First-principles data

* bare molybdenum(110), reaction Mo(PhEt)2 → C16H19Mo* + H* (by C-H scission; Mo(PhEt)2 = bis(ethylbenzene)molybdenum) at a full inhibitor layer of butanethiol (bound by BuSH → C4H9S* + ½ H2; 5.9 per nm²), at a gas pressure of 10 Pa, in a 1.54 nm² simulation cell: transition-state theory on rev-vdW-DF2//r2SCAN+rVV10 (remark: not checked against measurements; a structure isn't fully relaxed; from a constrained structure, not a true saddle; the final products' energy is unknown; the inhibitors move aside, over an unknown barrier; with estimated vibrations) common logarithm of the net per-site reaction rate in s⁻¹ at 150 °C, competition from other reactions ignored -51.4, common logarithm of the net per-site reaction rate in s⁻¹ at 250 °C, competition from other reactions ignored -42.0, common logarithm of the net per-site reaction rate in s⁻¹ at 350 °C, competition from other reactions ignored -35.6
* low-density a-InGaZnO4 (ρ = 5.24 g/cm³), In atom (bonded to 5 O; 3.38 Å from the defect) at interstitial H (charge +1; as a hydroxyl; nearest metals Ga at 2.5 Å, Zn at 2.5 Å, Zn at 2.9 Å, In at 3.1 Å and In at 3.4 Å): DFT (r2SCAN) (remark: not checked against measurements; a learned potential made the glass; without the cell's charged background, about 0.2 eV higher per unit of positive charge; with the core hole its sign may differ) initial-state In 1s core-level binding energy shift relative to the In average in the defect-free film -0.19 eV, defect-induced initial-state shift in the In 1s binding energy of the same atom -0.01 eV
* Si, pair made of a hydrogen interstitial and an iron interstitial, charge +1, spin 1, about Cs symmetry, nucleus: Si with 4 Si at 2.35 to 2.38 Å and 1 Fe at 2.83 Å, 2.83 Å from the atom with the most spin, mean of 2 alike: hybrid DFT (HSE06) (remark: the isotropic part lacks core polarization) ²⁹Si isotropic hyperfine coupling constant -8.57 MHz, ²⁹Si anisotropic hyperfine parameter b (with A∥ = a + 2b) -0.73 MHz
* reaction Ta(N(CH3)2)5(g) + Si2H6(g) → TaSi2(s) + 5 CH3NCH2(g) + 11/2 H2(g): rev-vdW-DF2 (remark: this method missed its lab check, putting depositions too far uphill) reaction energy (electronic) 5.12 eV, ΔG_rxn (200 °C, each gas at 1 bar) -1.52 eV, ΔG_rxn (300 °C, each gas at 1 bar) -2.69 eV, ΔG_rxn (400 °C, each gas at 1 bar) -3.88 eV
* adsorbate-free Pt(111), removal of one surface atom as Pt(g), 0.80 nm² supercell: rev-vdW-DF2//r2SCAN+rVV10 (remark: not checked against measurements; an upper bound; r2SCAN+rVV10's magnetism here may be an artefact) removal energy at the easiest site found, with any ligands taken from the surface 7.03 eV
* neutral H atom interacting with a neutral Cs atom in vacuum, putative electronic ground state: scalar-relativistic r2SCAN energy of the next electron configuration found above the lowest at 0.25 Å separation 0.01 eV, energy of the next electron configuration found above the lowest at 0.3 Å separation 0.01 eV, energy of the next electron configuration found above the lowest at 0.45 Å separation 0.12 eV, energy of the next electron configuration found above the lowest at 0.5 Å separation 0.45 eV, energy of the next electron configuration found above the lowest at 0.6 Å separation 0.29 eV, energy of the next electron configuration found above the lowest at 0.7 Å separation 0.17 eV
* O vacancy in amorphous Ga–Zn–O with a cation ratio Ga:Zn of 5:1, S2 (174-atom structural model): HSE06 + transition-state theory with r2SCAN prefactors (remark: a learned potential made the glass; not checked against measurements) activation energy for defect diffusion (charge +2, 100–400 °C) 1.63 eV, common logarithm of the pre-exponential diffusion constant D₀ in cm² s⁻¹, charge state +2, 100 to 400 °C -0.9
* silicon-doped tetragonal-phase HfO2 (P42/nmc), doping level 6.25% of cation sites, film constrained in plane to the (111) net of the polar phase, biaxially strained by -1%, own lowest-energy orientation, alloy modeled by one Hf30Si2O64 SQS: r2SCAN+rVV10 (remark: the tetragonal cell is distorted, and is tetragonal only on average) density ρ 10.076 g/cm3, effective polar-mode frequency 130 1/cm
* dissociation of adsorbed AlH2F into adsorbed AlH2 and F on Rh(111): r2SCAN+rVV10//rev-vdW-DF2 (remark: this method puts whole depositions too far uphill; a bond is so stretched that an adsorbate may be little more than its pieces; the slab's lower magnetic state isn't used) ΔrE for separately adsorbed species 2.28 eV
* Sn/1H-TaS2 monolayer with one upper-face S monovacancy (one Sn atom, no substrate): RPBE on rev-vdW-DF2 geometries (remark: not checked against measurements) energy barrier for penetration through the sheet from above, measured from the landing site 4.79 eV, permeation barrier through the sheet from the lower side, relative to the adsorption site where the atom lands 4.44 eV
* amorphous multicomponent oxide with In, Ga and Zn cations in a mole ratio of 4:1:1, O atom (bonded to 2 In and 1 Ga; 2.77 Å from the defect) at an O vacancy (charge +2; the missing O was bonded to 3 In and 1 Zn; nearest metals Zn at 2.1 Å, In at 2.4 Å, In at 2.7 Å, In at 2.8 Å and Ga at 3.2 Å): DFT (r2SCAN) (remark: such values missed their lab check; a learned potential made the glass; includes a lasting rearrangement of the glass; the sign means little, as η is near 1) ¹⁷O C_Q 3.77 MHz, electric field gradient asymmetry parameter 0.92
* HF2⁻ attack on a Ti(OH)3-OTi(OH)3 cluster representing TiO2 with Ti–O bond rupture in aqueous medium, 3 extra explicit H2O, [etchant] = 1 M, incoming ligand coordinates to the metal first: LC-ωPBE-D3(BJ)/SMD//B3LYP-D4 (remark: this method missed its lab check; includes the metal's uptake of water; the metal may hold too few waters; forms with a further bridge, which can be much lower, were left out) relative Gibbs energy of IM3 (bond unbroken, new non-aqua ligand on the metal center, separated reactants = 0, 25 °C) -26.3 kJ/mol, fourth transition-state free energy with respect to infinitely separated reactants (titanium–oxygen bond cleavage, 25 °C) -5.0 kJ/mol, ΔGPC relative to isolated reactants (T = 25 °C) -25.0 kJ/mol